MnFe3Co3Pt (P4mm, No. 99), neutral antisite Fe on the Pt sublattice, 32 atoms per supercell by DFT-PBEsol (remark: not the ground state) => density of states within about 0.4 eV of the Fermi level 1.356 states/eV per atom, spin polarisation near the Fermi level -2.04 %, net spin moment of the cell 61.62 μB, largest spin moment on one atom 2.747 μB
Hf3IrAu2Al3 (P31m, No. 157), neutral antisite Hf on the Au sublattice, 27 atoms per supercell by DFT-PBEsol => density of states within about 0.4 eV of the Fermi level 0.570 states/eV per atom
Ti3TaGa2C2 (P3m1, No. 156), Cl on the C site (next to 6 Ti), 1 of 8 replaced by hybrid DFT (HSE06) => density of states within about 0.4 eV of the Fermi level 0.275 states/eV per atom
MgZr3Pd12 (P4/mmm, No. 123), neutral C in an interstitial position, 32 atoms per supercell by r2SCAN+SOC => density of states within about 0.4 eV of the Fermi level 0.318 states/eV per atom
Co2ZrSi2 (I4/mmm, No. 139), Au on the Si site, 1 of 10 replaced by AM05 => density of states within about 0.4 eV of the Fermi level 0.631 states/eV per atom
Ta5B2Si (Fmmm, No. 69), Sn on the Si site, 1 of 4 replaced by DFT-PBEsol => density of states within about 0.4 eV of the Fermi level 0.341 states/eV per atom
half-Heusler MnPtSn (F-43m) by DFT-PBEsol => density of states within about 0.4 eV of the Fermi level 0.600 states/eV per atom, spin polarisation near the Fermi level -16.19 %, shear modulus (Hill average) 28.71 GPa, Young's modulus (Hill average) 79.78 GPa, elastic constant C11 151.4 GPa, elastic constant C12 105.0 GPa
Ir2RhGa4 (I4/mmm) by HISS => density of states within about 0.4 eV of the Fermi level 0.301 states/eV per atom
δ-hafnium nitride, Cd on the Hf site, with 12.5% cadmium by HISS => density of states within about 0.4 eV of the Fermi level 0.226 states/eV per atom
Au2Al (Cmc21, No. 36) by DFT (r2SCAN) => density of states within about 0.4 eV of the Fermi level 0.185 states/eV per atom
Ge5Te6 (C2/m, No. 12), Sb on the Ge site (site 1 of 3), 1 of 15 replaced by HSE03 => density of states within about 0.4 eV of the Fermi level 0.457 states/eV per atom
MgYIn (P-62m, No. 189), Zn on the Mg site, with 11.1% zinc by DFT (r2SCAN) => density of states within about 0.4 eV of the Fermi level 0.279 states/eV per atom
D022 vanadium trialuminide (I4/mmm, No. 139), Ir on the vanadium site, 1 of 9 replaced by hybrid DFT (HSE06) => density of states within about 0.4 eV of the Fermi level 0.159 states/eV per atom
ordered BaIn2.5Al1.5 (P-4m2, No. 115), neutral Al vacancy (5-fold site), 30 atoms per supercell by r2SCAN+SOC => density of states within about 0.4 eV of the Fermi level 0.328 states/eV per atom
Ti2Pt2Pd (P4/mbm), Ni substituting for Pt, 1 in 12 by hybrid DFT (HSE06) => density of states within about 0.4 eV of the Fermi level 0.355 states/eV per atom
Co4Cu (I4/mmm), neutral Co vacancy (next to 12 Co), 25-atom cell by DFT-PBEsol => density of states within about 0.4 eV of the Fermi level 1.141 states/eV per atom, spin polarisation near the Fermi level -60.40 %, net spin moment of the cell 30.32 μB, largest spin moment on one atom 1.692 μB
CsCl-type iron monosilicide by WC (remark: doubtful: the average over energy may be far from the value at the Fermi level itself, and can even change the other way) => density of states within about 0.4 eV of the Fermi level 0.482 states/eV per atom
SrCu2O3 (Cmmm), Mo substituting for Sr, 1 in 6 by DFT-PBEsol => density of states within about 0.4 eV of the Fermi level 0.371 states/eV per atom, spin polarisation near the Fermi level 10.17 %, largest spin moment on one atom 1.030 μB
HfPt3Se5Te3 (P3m1, No. 156), As on the Te site (site 2 of 3), 1 of 9 replaced by DFT (LDA) => density of states within about 0.4 eV of the Fermi level 0.298 states/eV per atom
Zr6MnS2 (P31m, No. 157) by DFT-PBEsol => density of states within about 0.4 eV of the Fermi level 0.849 states/eV per atom, spin polarisation near the Fermi level -0.80 %, largest spin moment on one atom 0.282 μB
W4Cr5 (I4/mmm), neutral Cr vacancy (14-fold site), 27-atom cell by DFT (r2SCAN) => density of states within about 0.4 eV of the Fermi level 0.662 states/eV per atom
LaCu2GeSi (I4mm, No. 107), Bi on the Si site, 1 of 5 replaced by hybrid DFT (HSE06) => density of states within about 0.4 eV of the Fermi level 0.196 states/eV per atom
CuI3 (P-1, No. 2) by DFT (r2SCAN) => density of states within about 0.4 eV of the Fermi level 0.535 states/eV per atom
La2Au4CuGa3 (P-4m2, No. 115) by DFT-PBEsol => density of states within about 0.4 eV of the Fermi level 0.575 states/eV per atom